Calculated properties

r2SCAN+rVV10//rev-vdW-DF2 predicts that an adlayer of atomic F on Al-terminated D023-ZrAl3(110) (1.47 nm² cell) (remark: not checked against measurements; the surface itself rearranges; lies above a mixture of thinner and denser layers in rev-vdW-DF2) has an E_f per adsorbate at 8.2 nm⁻² (average, referenced to F2(g)) of -4.58 eV, an E_f per adsorbate at 10.2 nm⁻² (average, referenced to F2(g)) of -4.61 eV and an E_f per adsorbate at 12.2 nm⁻² (average, referenced to F2(g)) of -4.68 eV.
r2SCAN+rVV10//rev-vdW-DF2 gives an adlayer of Cp on Ir(100) (slab area 1.86 × 10⁻¹⁴ cm² per cell) (remark: not checked against measurements; a forced packing, past saturation) an E_f per adsorbate at 3.8 nm⁻² (average, referenced to CH4(g) and H2(g)) of 4.41 eV, an E_f per adsorbate at 4.3 nm⁻² (average, referenced to CH4(g) and H2(g)) of 4.97 eV and an E_f per adsorbate at 4.8 nm⁻² (average, referenced to CH4(g) and H2(g)) of 5.45 eV.
optB88-vdW//rev-vdW-DF2 gives C2H5/RuAl(110), Al/Ru-terminated surface (slab area 1.01 × 10⁻¹⁴ cm² per cell) (remark: not checked against measurements; a forced packing, past saturation) an E_f per adsorbate at 9.9 nm⁻² (average, referenced to CH4(g) and H2(g)) of 2.01 eV.
rev-vdW-DF2 predicts that N* adlayer on Al/Cu-terminated θ-CuAl2(101) (slab area 1.41 × 10⁻¹⁴ cm² per cell) (remark: not checked against measurements; the surface itself rearranges; at best metastable in rev-vdW-DF2; lies above a mixture of thinner and denser layers in rev-vdW-DF2) has an E_f per adsorbate at 2.1 nm⁻² (average, referenced to N2(g)) of -1.13 eV.
r2SCAN+rVV10//rev-vdW-DF2 gives CH adlayer on Al-terminated NiAl(100) (slab area 1.0 × 10⁻¹⁴ cm² per cell) (remark: not checked against measurements; lies above a mixture of thinner and denser layers in rev-vdW-DF2) an E_f per adsorbate at 6.0 nm⁻² (average, referenced to CH4(g) and H2(g)) of 1.19 eV.
r2SCAN+rVV10//rev-vdW-DF2 gives CH3C adsorbed on Rh(100) (slab area 1.16 × 10⁻¹⁴ cm² per cell) (remark: a forced packing, past saturation) an E_f per adsorbate at 11.2 nm⁻² (average, referenced to CH4(g) and H2(g)) of 1.90 eV and an E_f per adsorbate at 12.0 nm⁻² (average, referenced to CH4(g) and H2(g)) of 2.25 eV.
RPBE//rev-vdW-DF2 predicts that adsorbed oxygen atoms on the Al/Cu-terminated η2-CuAl(001) surface, indexed with b < c < a (slab area 1.23 × 10⁻¹⁴ cm² per cell) (remark: not checked against measurements; the surface itself rearranges) has an E_f per adsorbate at 8.1 nm⁻² (average, referenced to O2(g)) of -3.53 eV.